α-cristobalite SiO2(101) with a single-silanol density of 4.9 nm⁻², reaction Ge-O-H* + ZrCl4 → Ge-O-ZrCl3* + HCl (next cycle's ligand exchange; following O-H* + GeCl4 → O-GeCl3* + HCl and then O-GeCl3* + H2O → O-GeCl2(OH)* + HCl and then O-GeCl2(OH)* + H2O → O-GeCl(OH)2* + HCl and then O-GeCl(OH)2* + H2O → O-Ge(OH)3* + HCl; the grafted Ge is bonded to one O of the surface), A_cell = 1.63 nm² | r2SCAN+rVV10 (remark: this method missed its lab check on barriers; a lower path may exist) | activation energy E_a measured from the adsorbed state 1.01 eV | transition-state energy relative to the separated reactants -0.56 eV | reverse activation barrier E_a,r with respect to the adsorbed products 0.23 eV | overall barrier E_b (biggest climb from any state to a downstream state, up to and including desorption) 1.32 eV
Si(111):H (1 H per top Si), etch step (*Si)GeF3 → *SiF + GeF2(g) (GeF2 leaving), A_cell = 1.15 nm² | HSE06-D3(BJ)//r2SCAN+rVV10 with a CCSD(T) cluster correction (remark: r2SCAN+rVV10 missed its lab check on barriers) | E_act 1.35 eV
Ge(100)-(2×1), with one Cl on each dimer atom, etch step (*Ge)2(*GeCl)GeCl + Cl2(g) → (*Ge)(*GeCl)GeCl2 + *GeCl (Cl2 breaking the Ge-Ge back bond), 1.28 nm² cell | rev-vdW-DF2//r2SCAN+rVV10 (remark: r2SCAN+rVV10 missed its lab check on barriers; a lower path may exist; its electronic state is in doubt) | E_a from the adsorbed state 0.97 eV | transition-state energy relative to the separated reactants 0.79 eV | reverse reaction barrier 2.26 eV | overall barrier (largest rise from any state to a later one) 0.97 eV
amorphous CaMgSi2O6, reaction Mg-O + NH3 → Mg-NH2 + H-O of one molecule with one Mg-O bond, at the bond with the lowest transition state found | rev-vdW-DF2 on r2SCAN+rVV10 geometries (remark: barely checked against measurements; a learned potential made the glass; probably about 0.2 eV too low, to judge by coupled cluster on molecules; the search is unsure in glasses with a metal; not counting bonds whose product is barely a minimum) | activation energy E_a from the lowest-energy pre-reaction state at the bond 1.27 eV
Cl-terminated Si0.5Ge0.5(100)-(2×1) with one Cl per dimer atom, etch step (*Ge)(*Si)(*SiCl)GeCl + H(g) → (*Si)(*SiCl)GeHCl + *Ge• (H• breaking the Ge-Ge back bond), at a site with one Ge that starts bonded to Cl at 2.16, Si at 2.40, Si at 2.47 and Ge at 2.44 Å, whose 2.44 Å bond breaks, 1.22 nm² cell | r2SCAN+rVV10 (remark: this method missed its lab check on barriers; for an etchant aimed at that atom, though a free one may go elsewhere; no saddle was found; one random arrangement of the alloy; semilocal DFT tends to lower or remove radicals' barriers) | activation energy relative to the start of the reaction path 0.00 eV
β-Si3N4(0001) with 6.0 NH2 and 6.0 NH per nm², reaction N-Zr(NEtMe)3* + NH3 → N-Zr(NH2)(NEtMe)2* + HNEtMe (co-reactant's ligand exchange; following N-H* + Zr(NEtMe)4 → N-Zr(NEtMe)3* + HNEtMe; the grafted Zr is bonded to one NH and one NH2 of the surface), 1.50 nm² cell | ωB97M-V//r2SCAN+rVV10 (remark: r2SCAN+rVV10 missed its lab check on barriers) | E_a from the adsorbed state 1.05 eV | transition-state energy relative to the separated reactants 0.43 eV | E_b,rev referenced to the adsorbed products 0.39 eV